ωB97X-D3(BJ) predicts that the gas-phase abstraction TS for SnCl4 + H → SnCl3 + HCl (doublet path) has a Sn-Cl distance (breaking bond) of 2.38 Å, a Sn-Cl Mayer bond order (breaking bond) of 0.82, a H-Cl distance (forming bond) of 1.72 Å and a H-Cl Mayer bond order (forming bond) of 0.28.
DD-r²SCAN predicts that a Ti dopant on a Si site paired with a C monovacancy in 4H-SiC (on the hexagonal site of C and the quasi-cubic site of Si, net spin 1 μB at charge -1 and 0 μB at charge -2) (remark: such values missed their lab check) has a vertical emission energy if radiative (electron capture at charge -1) of 0.46 eV, a vertical photoionization energy (electron release from charge -2) of 1.34 eV, a vertical emission energy if radiative (hole capture at charge -2) of 2.16 eV and a vertical photoionization energy (hole release from charge -1) of 3.04 eV.